Computed values

crystal & space group & method & remark & formation energy [eV/atom] \\
\hline
MnRhCoSi & F$\bar{4}$3m & DFT-HSE06 & - & -0.70 \\
TiNb$_{2}$Si$_{2}$ & P4/mbm & SOGGA11 & - & -0.69 \\
Zn$_{6}$GeO$_{8}$ & Fm$\bar{3}$m & DFT (LDA) & doubtful: it includes the strain energy of another functional's geometry & -1.72 \\
BaPdSnSi$_{2}$ & I4mm & LAK & - & -0.32 \\
Ga$_{2}$BN$_{2}$P & Imm2 & SCAN & doubtful: it includes the strain energy of another functional's geometry & -0.48 \\
C$_{4}$S$_{6}$ & P2$_{1}$/c & r2SCAN+D3(BJ) & - & 0.21 \\
La$_{6}$In$_{2}$NO & Fm$\bar{3}$m & DFT-PBEsol & - & -1.24 \\
TaTiN$_{2}$ & Cmc2$_{1}$ & DFT (LDA) & - & -1.71 \\
HgPbF$_{6}$ & R$\bar{3}$ & SCAN+rVV10 & doubtful: it relaxed to a cell whose proportions differ from the given one's by over 8% & -1.84 \\
SnPbGe$_{7}$Si & Cm & DFT-r2SCAN & - & 0.10 \\
Si5C3Sn2 & Imm2 & DFT-r2SCAN & - & 0.22 \\
Mg2SnGeN4 & I-4 & DFT-PBEsol & - & -0.53 \\
AgGa$_{2}$AsTe$_{2}$ & I$\bar{4}$m2 & DFT-r2SCAN & - & -0.34 \\
Cd2HgSTe2 & I-4m2 & PET-OMAD-S+D3(BJ) (machine-learned potential) & - & -0.30 \\
Sc$_{3}$Hf$_{2}$AlRh$_{6}$ & Immm & DFT-PBEsol & - & -0.96 \\
IrAlF6 & R-3 & DFT-r2SCAN & - & -2.66 \\
ZrRu$_{6}$P$_{4}$ & P$\bar{6}$m2 & DFT-r2SCAN & - & -0.79 \\
ZrTi$_{2}$CuIn$_{2}$ & I4/mmm & r2SCAN+D3(BJ)-ATM & - & -0.22 \\
ScIrAg6 & Fm-3m & r2SCAN+SOC & - & 0.14 \\
AgInSn & Ima2 & DFT-r2SCAN & - & 0.05 \\
Mo$_{2}$CrS$_{2}$Se$_{4}$ & P3m1 & DFT (LDA) & not the ground state; doubtful & -0.77 \\
BSi2Sb & I-42d & DFT-HSE06 & doubtful: it includes the strain energy of another functional's geometry & 0.13 \\
WNbMo3 & R3m & MACE-MPA-0 (machine-learned potential) & - & -0.08 \\
BaMg$_{2}$H$_{6}$ & P4/mmm & DFT-r2SCAN & - & -0.40 \\
GaAsO$_{3}$ & R3m & DFT-PBEsol & - & -1.51 \\
Pb$_{3}$Si$_{4}$ & R$\bar{3}$m & DFT-PBEsol & - & 0.42 \\
Al2NP & Pmm2 & DFT-r2SCAN & - & -0.91 \\
Ba$_{2}$Sb$_{2}$O$_{5}$ & P2$_{1}$/c & DFT-HSE06 & - & -2.05 \\
Mg$_{5}$Zn & P$\bar{6}$2m & LAK & - & 0.00 \\
W$_{4}$NiGaC$_{2}$ & P$\bar{6}$m2 & MACE-MPA-0 (machine-learned potential) & - & 0.05 \\
PdInSn & P6$_{3}$mc & DFT-r2SCAN & - & -0.31 \\
Pt3STe3Se2 & R3 & SCAN+rVV10 & - & -0.49 \\